According to r2SCAN, an added Zn atom in a-MoN (relaxed from the largest voids, mean over sites) (remark: not checked against measurements; a learned potential made the glass) has a solution energy relative to bulk Zn of 0.87 eV.
At the r2SCAN level, an O atom (bonded to 3 Ga; 2.99 Å from the defect) at interstitial H (charge -1; as a hydroxyl; nearest metals Ga at 2.4 Å, Ga at 2.6 Å, Ga at 2.6 Å, Ga at 2.7 Å and Ga at 2.8 Å) in amorphous form of Ga2O3 (remark: not checked against measurements; a learned potential made the glass; metals trap two of the electrons; includes a lasting rearrangement of the glass; without the cell's charged background, about 0.2 eV higher per unit of positive charge; with the core hole its sign may differ) shows an O 1s binding energy shift without final-state effects, relative to the O average in the defect-free film of -0.06 eV and a defect-induced initial-state shift in the O 1s binding energy of the same atom of -0.25 eV.
According to rev-vdW-DF2//r2SCAN+rVV10, Ru(EtCp)2 adsorbed on bare GaN(10-10) (coverage 0.55 per nm², intact) (remark: not checked against measurements; partly dissociated, with a bond stretched by over 18%) has an adsorption energy (negative if bound) of -1.84 eV.
At the ωB97X-D3(BJ) level, the product complex (PC) for the abstraction Zn(CH3)2(g) + O(g) → Zn(CH2)(CH3)(g) + OH(g) (triplet) (remark: a structure keeps a stray imaginary mode) shows a S − S(separated reactants) at 298 K and 1 bar of -78.5 J/(mol K), a r_Zn–O (extra reactant–reactant bond) of 1.80 Å, a Zn-O Mayer bond order (extra bond between the reactants) of 0.95, a net Hirshfeld charge on the first reactant moiety of 0.47 e and a net spin population (α − β) on the first reactant moiety of 1.98.
According to r2SCAN+rVV10, zb-ZnO:La with La on 8.33% of cation sites and compensating cation vacancies on 4.17% (stress-free, one quasi-random Zn42La4O48 cell) (remark: not checked against measurements) has a lattice parameter a of 4.587 Å.
At the LAK on r2SCAN geometries level, a Zn atom (bonded to 4 O; 3.07 Å from the defect) at an O vacancy (charge +2; the missing O was bonded to 3 In and 1 Zn; nearest metals In at 2.0 Å, Zn at 2.2 Å, In at 2.2 Å, In at 2.9 Å and Zn at 3.1 Å) in amorphous In-Ga-Zn oxide (In:Ga:Zn = 10:1:1) (remark: such values missed their lab check; a learned potential made the glass; includes a lasting rearrangement of the glass) shows a nuclear quadrupole coupling constant C_Q of ⁶⁷Zn of 17.6 MHz.
According to binary-encounter-Bethe (BEB) theory on G0W0 levels//ωB97X-D3(BJ), gaseous IrCp(py) (name: (cyclopentadienyl)(pyridine)iridium) (remark: not checked against measurements) has a total electron-impact ionization cross section at 8 eV of 0.124 Å², a total electron-impact ionization cross section at 10 eV of 1.46 Å², a total electron-impact ionization cross section at 12 eV of 3.71 Å², a total electron-impact ionization cross section at 15 eV of 7.64 Å², a total electron-impact ionization cross section at 20 eV of 14.7 Å² and a total electron-impact ionization cross section at 30 eV of 24.7 Å².
According to HSE06, (Y, V) co-doped monoclinic HfO2 (P21/c) with 6.25% Y and 6.25% V on the cation sites (stress-free, one quasi-random Hf28Y2V2O64 cell) has a ⟨ε^S⟩, static relative permittivity of 19.4, a smallest principal value of εr^S (static) of 14.9, a middle eigenvalue of the static dielectric tensor at fixed strain of 20.2 and a greatest principal value of the static relative permittivity tensor at zero strain change of 23.0.
According to rev-vdW-DF2, the reaction cyclo[CCH2CHCHCHCHCH2CH]* → cyclo[CCCH2CHCHCHCHCH2]* + H* on Al/Cu-terminated θ-CuAl2(101) (remark: not checked against measurements; the surface itself rearranges) has a ΔEr (each adsorbed species calculated separately) of 0.38 eV.
At the HISS level, Bi_Si-C_Si in silicon (net spin 0 μB at charge +1 and 1 μB at charge 0) shows a ΔQ (+1/0) of 2.00 amu^½ Å and a ΔR_max between charge states +1 and 0 of 0.34 Å.
According to B3LYP-D4/C-PCM, the third intermediate in breaking the Y-O bond of the Y2O3 model cluster YCl2(H2O)-OY(OH)2(H2O) with H3PO4 in water (3 further explicit waters, etchant at 1 mol/L, a path on which the metal first binds the new group; at this point: with the bond whole and a new group other than water on the metal) has a length of the Y–O bond to the leaving group of 2.510 Å.
According to PBEsol on HSE06 geometries, Mo_Zn in zinc oxide (charge +2, spin 1, about C3v symmetry, nucleus: Zn with 4 O at 1.96 to 2.03 Å, 3.45 Å from the atom with the most spin, mean of 3 alike) has a CQ(⁶⁷Zn) of 7.70 MHz and an integrated spin magnetization in the atom's Voronoi volume of 0.008 electrons.
According to LAK on r2SCAN geometries, an O atom (bonded to 3 In; 3.88 Å from the defect) at an O vacancy (charge 0; the missing O was bonded to 2 In and 2 Zn; nearest metals Zn at 1.5 Å, In at 1.9 Å, In at 2.3 Å, Zn at 2.3 Å and Zn at 3.5 Å) in amorphous indium gallium zinc oxide with an atomic ratio of In:Ga:Zn = 3:1:1 (remark: such values missed their lab check; a learned potential made the glass; it may ionize in a larger cell) has a ¹⁷O quadrupole coupling constant (C_Q) of 3.70 MHz.
At the rev-vdW-DF2 level, the band of the antisymmetric deformation of CH3 bonded to Si (6 modes per cell) at the reacting site before the step Cl* + SiMe3* → SiMe3Cl (earlier: SiMe3Cl dissociates at its bond to Cl) on clean Ir(111) (1.0 nm² cell) (remark: not checked against measurements) shows an infrared band strength per cell for out-of-plane polarisation of 2.2 km/mol.
According to RPBE on r2SCAN geometries, an extra Zn atom in amorphous Cu50Zr50 (relaxed from the largest voids, mean over sites) (remark: not checked against measurements; a learned potential made the glass; other atoms move most in some hops) has an E_sol at the saddle point of the easiest hop, referenced to bulk Zn of 0.65 eV.
According to RPBE, Zn_5 on TiN(111):NH, with NH in all sites of the next N layer (lowest form found, unreacted with the surface) (remark: the same calculation in r2SCAN+rVV10 missed its lab check; an idealized termination) has an energy gain per atom on clustering of isolated adatoms (positive if clustering is favourable) of 0.09 eV, a dissociation energy for loss of one atom as an isolated adatom of -0.05 eV, an excess energy per atom relative to the bulk metal of 0.65 eV and a binding energy per atom relative to free atoms (positive = bound) of 0.09 eV.
According to PBE0-D3(BJ)//ωB97X-D3(BJ), gas-phase abstraction from Ga(C2H5)3 by NH2 to form Ga(C2H4)(C2H5)2 and NH3 (remark: the same calculation in ωB97M-V missed its lab check on activation energies) has a doublet TS enthalpy relative to isolated reactants (T = 298 K) of -71.0 kJ mol⁻¹.
According to r2SCAN+rVV10, a surface Hf atom (bonded to 6 O, and to Cl of the adsorbate; 1.2 Å below the adsorbate-free surface's top heavy atom) beside intact adsorbed BCl3 on bare monoclinic HfO2(001) (coverage 0.95 per nm²) (remark: the surface is metastable, as it has a lower form; at best metastable, as a reacted form is lower; a bond of the surface opens) has a min. Hf-O bond distance of 1.98 Å, a length of the longest hafnium–oxygen bond of 2.24 Å and a r(Hf_surf–Cl_ads) of 3.07 Å.
According to HSE06, Ti_Zr-O_i in baddeleyite (zirconia) (charge +1, spin 1/2, about C1 symmetry, nucleus: O with 1 O at 1.35 Å and 3 Zr at 2.20 to 2.78 Å, part of the defect and with the most spin) has a smallest-magnitude principal value of the ¹⁷O hyperfine tensor of 53.1 MHz, an oxygen-17 hyperfine interaction tensor eigenvalue with the middle absolute value of 56.3 MHz, a ¹⁷O HFC principal value Aii (greatest in magnitude) of -250 MHz and a core spin-polarisation contribution to A_iso(¹⁷O) of 86.8 MHz.
According to r2SCAN, a Zn atom (bonded to 4 O; 3.91 Å from the defect) at interstitial H (charge -1; as a hydroxyl; nearest metals Zn at 2.4 Å, Ga at 2.6 Å, Zn at 2.6 Å, Ga at 2.6 Å and Zn at 3.0 Å) in amorphous GaZnO_x (Ga/Zn = 1/2) (remark: such values missed their lab check; a learned potential made the glass; metals trap two of the electrons, and in HSE06 such forms are almost never as stable as charge +1) has a nuclear quadrupole coupling constant C_Q of ⁶⁷Zn of 39.8 MHz and an electric field gradient asymmetry parameter of 0.15.
According to RPBE//rev-vdW-DF2, the elementary step Si2H6* → SiH3SiH2* + H* on the Si termination of CoSi2(111) at 9.9 nm⁻² Cl precoverage (1.12 nm² cell) (remark: the surface itself rearranges; the layer has a lower arrangement that the search missed; the layer rearranges into a higher form than its reference, and a lower one may exist; may include a further rebuilding of the surface; a lower path may have been missed; the reactant is unbound in this method, so this means little) has an energy barrier for the surface reaction from the adsorbed initial state of 2.71 eV.
At the r2SCAN+rVV10 level, adsorbed O3 on the clean (001) face of tetragonal W2N (isostructural with β-Mo2N) (coverage 0.68 per nm², intact) (remark: this method missed its lab check; the surface is metastable, as it has a lower form; at best metastable, as a reacted form is lower in r2SCAN+rVV10) shows an adsorption energy (negative if bound) of -5.77 eV.
At the binary-encounter-Bethe (BEB) theory on G0W0 levels//ωB97X-D3(BJ) level, gaseous Mo(NtBu)Br2 (name: dibromo(tert-butylimido)molybdenum) (remark: not checked against measurements) shows a maximum total electron-impact ionization cross section of 27.3 Å² and a peak position of the electron-impact ionization cross section of 68 eV.
At the HSE06 level, a Ge dangling bond (backed by three Ge) near the interface of GeO2 on Ge(001) (0.9 Å into the Ge from interface 1, total charge 0, reaction: Ge-F + H2O → Ge-OH + HF) (remark: one path at one site in one model; an end point may not be fully relaxed; HSE06 and r2SCAN have different tops; not checked against measurements) shows an activation energy of the forward reaction of 0.76 eV and a barrier height for the reverse reaction of 0.66 eV.
According to HSE06, Se at the site of a nitrogen dangling bond with two Si neighbours and one Al neighbour, near a Si3N4–polar Al0.25Ga0.75N interface (1.1 Å into the amorphous Si3N4 from interface 1, the metal face, (0001), of Al0.25Ga0.75N against Si3N4) (remark: one site in one model; the defect moves or rebonds away from this site) has a spin-only total magnetic moment of the supercell, charge state +2 of 0.00 μB, a closest-neighbor bond length of the Se atom, to Si, charge state +2 of 2.286 Å and an IAO-based partial atomic charge on Se at total charge +2 of -0.20 e.
According to r2SCAN, Na_Zn-Na_Zn in zinc-blende ZnS (charge 0) has a Bader effective charge of an individual S atom at a distance of 2.0 Å from the defect center of -0.55 e, a S Bader charge (mean of 2 atoms, 2.4 Å from defect centre) of -1.01 e, a Bader effective charge of an individual S atom at a distance of 2.6 Å from the defect center of -0.55 e, a Bader effective charge of an individual Zn atom at a distance of 3.9 Å from the defect center of 0.92 e, a S Bader charge (mean of 2 atoms, 4.0 Å from defect centre) of -1.01 e and a Zn Bader charge (mean of 2 atoms, 4.1 Å from defect centre) of 0.91 e.
According to ωB97X-D3(BJ), the post-reaction complex of the gas-phase protolysis WCl4F + HF → WCl3F2 + HCl (doublet) has a S − S(separated reactants) at 298 K and 1 bar of -127.7 J/(mol K), a net Hirshfeld charge on the first reactant moiety of 0.01 e and a net spin population (α − β) on the first reactant moiety of 1.00.
At the r2SCAN on HSE06 geometries level, N on O's site next to Zr on Al's site in alpha-Al2O3 (R-3c) (charge -1, spin 1/2, about C1 symmetry, nucleus: O with 3 Al at 1.80 to 1.95 Å and 1 Zr at 2.09 Å, 2.09 Å from the atom with the most spin) shows an e²qQ/h for ¹⁷O of 2.26 MHz and an integrated spin magnetization in the atom's Voronoi volume of 0.072 electrons.
At the HSE06 level, an adatom of Fe on free-standing monolayer 2H-MoSe2 (remark: a hybrid suits the metal reservoir poorly; not checked against measurements) shows a formation energy for charge state q = 0, with μ_Fe from body-centered cubic Fe of 2.72 eV.
According to HSE06 ΔSCF on r2SCAN+rVV10 geometries, a Si atom (bonded to 2 C and 2 N, and to N of the surface) of intact adsorbed SiMe2(NMe2)2 on bare β-Si3N4(0001) (coverage 0.67 per nm²) (remark: not checked against measurements; the surface is metastable, as it has a lower form; at best metastable, as a reacted form is lower) has a Si 2p3/2 CLS w.r.t. Si coordinated to 2 N and 2 C in the free Me2Si(NMe2)2 molecule of 1.91 eV.
At the r2SCAN level, Ir diffusion by exchange with a vacancy in trinickel silicide (Pm-3m, cubic) (on Ni's site, paired with a vacancy of Ni) (remark: not checked against measurements; activation energies built on it missed their lab check) shows a migration barrier in all three dimensions of 1.45 eV and an energy of the highest solute–vacancy exchange transition state above the lowest-energy solute–vacancy pair of 1.45 eV.
According to r2SCAN, an O atom (bonded to 4 In; 3.28 Å from the defect) at an O vacancy (charge +2; the missing O was bonded to 2 In and 1 Zn; nearest metals Zn at 1.5 Å, In at 2.1 Å, Zn at 2.7 Å, In at 2.9 Å and Zn at 3.1 Å) in amorphous In-Zn oxide (In:Zn = 2:1) (remark: not checked against measurements; a learned potential made the glass; without the cell's charged background, about 0.2 eV higher per unit of positive charge; with the core hole its sign may differ) has an O 1s binding energy shift without final-state effects, relative to the O average in the defect-free film of 0.45 eV and a defect-induced initial-state shift in the O 1s binding energy of the same atom of -0.12 eV.